Q: What does transition-state theory on rev-vdW-DF2//r2SCAN+rVV10 give for the reaction NH3(g) → NH2* + H* (dissociative adsorption) at neighbouring atoms of two dimers in one row (bare Si and bare Si) on bare silicon (001) wafer surface, 2×1 reconstructed (lateral cell area of 2.36 nm²) (remark: r2SCAN+rVV10 missed its lab check on barriers; the path was followed in a higher electronic state)?
A: The base-10 logarithm of the per-site rate (s⁻¹, per free site) of barrier crossing from the gas at 1 Torr and 600 °C is 4.9, the base-10 logarithm of the per-site rate (s⁻¹, per free site) of barrier crossing from the gas at 1 Torr and 800 °C is 4.4, the base-10 logarithm of the per-site rate (s⁻¹, per free site) of barrier crossing from the gas at 1 Torr and 1000 °C is 4.1, the log10(k/s⁻¹) from the adsorbed state at 400 °C is 6.4, the log10(k/s⁻¹) from the adsorbed state at 600 °C is 7.8 and the log10(k/s⁻¹) from the adsorbed state at 800 °C is 8.7.